Calculated properties

Crystal; Case; Method; Remark; Piezoelectric constant e33 [C/m²]; Piezoelectric constant e31 [C/m²]; Piezoelectric constant e32 [C/m²]; Piezoelectric constant e15 [C/m²]; Piezoelectric constant e24 [C/m²]
Pca2₁ ZrO₂ with Y on 6.25% and Ta on 6.25% of the cation sites; 0 GPa, Zr₂₈Y₂Ta₂O₆₄ quasirandom supercell, single configuration, single domain, 1-axis on the long axis, 3-axis on the polarization vector as defined from cubic fluorite; DFT-PBEsol; not checked against measurements; -1.57; -1.63; -1.74; -0.25; 0.80